Computed values

* chalcopyrite CuAlS2 [I-42d]: HSE06 with spin-orbit coupling where it matters, at 300 K density of states effective mass of holes calculated with the HSE06 hybrid functional 1.31 mₑ
* MgZnBe2Te4 [P21]: HSE06 with spin-orbit coupling where it matters, at 300 K density of states effective mass of holes calculated with the HSE06 hybrid functional 0.50 mₑ
* ZnBeS2 [I-42d]: HSE06 with spin-orbit coupling where it matters, at 300 K density of states effective mass of holes calculated with the HSE06 hybrid functional 1.20 mₑ
* MgBe4Se2S3 [Cmc21], carriers: holes: HSE06 with spin-orbit coupling where it matters, at 300 K density of states effective mass of holes calculated with the HSE06 hybrid functional 1.08 mₑ
* AgMgAlTe3 [C2221], carriers: holes: HSE06 with spin-orbit coupling where it matters, at 300 K density of states effective mass of holes calculated with the HSE06 hybrid functional 0.63 mₑ
* AgCuMgSiTe4 [Pc], carriers: holes: HSE06 with spin-orbit coupling where it matters, at 300 K density of states effective mass of holes calculated with the HSE06 hybrid functional 0.50 mₑ
* Mg3In2AlP3Se2S [Pmn21]: HSE06 with spin-orbit coupling where it matters, at 300 K density of states effective mass of holes calculated with the HSE06 hybrid functional 0.85 mₑ
* Tl4In3AlS8 [Cc]: HSE06 with spin-orbit coupling where it matters, at 300 K density of states effective mass of holes calculated with the HSE06 hybrid functional 0.57 mₑ
* CdIn2GeN4 [I-42m]: HSE06 with spin-orbit coupling where it matters, at 300 K density of states effective mass of holes calculated with the HSE06 hybrid functional 1.18 mₑ
* Sr2Al4PoTe7 [C2], carriers: holes: HSE06 with spin-orbit coupling where it matters, at 300 K density of states effective mass of holes calculated with the HSE06 hybrid functional 0.67 mₑ
* ordered In0.5Al0.5S [C2/c], carriers: holes: HSE06 with spin-orbit coupling where it matters, at 300 K density of states effective mass of holes calculated with the HSE06 hybrid functional 1.21 mₑ
* ordered In0.5Al0.5P [P-4m2]: HSE06 with spin-orbit coupling where it matters, at 300 K density of states effective mass of holes calculated with the HSE06 hybrid functional 0.59 mₑ
* SmInS2 [R-3m]: HSE06 with spin-orbit coupling where it matters, at 300 K (remark: without spin-orbit coupling) density of states effective mass of holes calculated with the HSE06 hybrid functional 0.34 mₑ
* In3TaSe4 [I-43m]: HSE06 with spin-orbit coupling where it matters, at 300 K density of states effective mass of holes calculated with the HSE06 hybrid functional 5.15 mₑ
* TlGeCl3 [Pc], carriers: holes: HSE06 with spin-orbit coupling where it matters, at 300 K density of states effective mass of holes calculated with the HSE06 hybrid functional 0.91 mₑ
* Be2C [Fm-3m]: HSE06 with spin-orbit coupling where it matters, at 300 K density of states effective mass of holes calculated with the HSE06 hybrid functional 1.33 mₑ